Simulation summary

gaseous AsMe2(NiPr2), name: (diisopropylamino)dimethylarsine
functional: binary-encounter-Bethe (BEB) theory on Hartree-Fock orbitals with an ωB97M-V threshold
remark: not checked against measurements
electron energy E_max at peak ionization cross section: 72 eV

gaseous ZnCl2(NH3), name: amminedichlorozinc
functional: binary-encounter-Bethe (BEB) theory on G0W0 levels//ωB97X-D3(BJ)
remark: not checked against measurements
electron energy E_max at peak ionization cross section: 77 eV

gaseous SeEt2, name: diethylselenium
functional: binary-encounter-Bethe (BEB) theory on G0W0 levels//ωB97X-D3(BJ)
remark: not checked against measurements
electron energy E_max at peak ionization cross section: 66 eV

gaseous SnOCl, name: chlorooxotin
functional: binary-encounter-Bethe (BEB) theory on G0W0 levels//ωB97X-D3(BJ)
remark: not checked against measurements
electron energy E_max at peak ionization cross section: 68 eV

gaseous Sn(OEt)4, name: tetraethoxotin
functional: binary-encounter-Bethe (BEB) theory on G0W0 levels//ωB97X-D3(BJ)
remark: not checked against measurements
electron energy E_max at peak ionization cross section: 78 eV

gaseous SOI2, name: diiodooxosulfur
functional: binary-encounter-Bethe (BEB) theory on G0W0 levels//ωB97X-D3(BJ)
remark: not checked against measurements
electron energy E_max at peak ionization cross section: 62 eV

gaseous GeMe3(iPr), name: isopropyltrimethylgermane
functional: binary-encounter-Bethe (BEB) theory on G0W0 levels//ωB97X-D3(BJ)
remark: not checked against measurements
electron energy E_max at peak ionization cross section: 69 eV

gaseous InH2(OEt), name: ethoxodihydridoindium
functional: binary-encounter-Bethe (BEB) theory on G0W0 levels//ωB97X-D3(BJ)
remark: not checked against measurements
electron energy E_max at peak ionization cross section: 78 eV

gaseous SiCl2(NH3), name: amminedichlorosilicon
functional: binary-encounter-Bethe (BEB) theory on G0W0 levels//ωB97X-D3(BJ)
remark: not checked against measurements
electron energy E_max at peak ionization cross section: 64 eV

gaseous InF3(SMe2), name: (dimethyl sulfide)trifluoroindium
functional: binary-encounter-Bethe (BEB) theory on G0W0 levels//ωB97X-D3(BJ)
remark: not checked against measurements
electron energy E_max at peak ionization cross section: 92 eV

gaseous SnH3F, name: fluorotrihydridotin
functional: binary-encounter-Bethe (BEB) theory on G0W0 levels//ωB97X-D3(BJ)
remark: not checked against measurements
electron energy E_max at peak ionization cross section: 78 eV

gaseous MgMe, name: methylmagnesium
functional: binary-encounter-Bethe (BEB) theory on G0W0 levels//ωB97X-D3(BJ)
remark: not checked against measurements
electron energy E_max at peak ionization cross section: 51 eV

gaseous GeI, name: iodogermylidyne radical
functional: binary-encounter-Bethe (BEB) theory on G0W0 levels//ωB97X-D3(BJ)
remark: not checked against measurements
electron energy E_max at peak ionization cross section: 48 eV

gaseous SiH2(NHtBu)2, name: bis(tert-butylamino)silane (BTBAS)
functional: binary-encounter-Bethe (BEB) theory on G0W0 levels//ωB97X-D3(BJ)
remark: not checked against measurements
electron energy E_max at peak ionization cross section: 72 eV

gaseous Si(NMe2)3(NEtMe), name: tris(dimethylamino)(ethylmethylamino)silane
functional: binary-encounter-Bethe (BEB) theory on G0W0 levels//ωB97X-D3(BJ)
remark: not checked against measurements
electron energy E_max at peak ionization cross section: 72 eV

gaseous SiCl3(NHMe), name: trichloro(methylamino)silane
functional: binary-encounter-Bethe (BEB) theory on G0W0 levels//ωB97X-D3(BJ)
remark: not checked against measurements
electron energy E_max at peak ionization cross section: 71 eV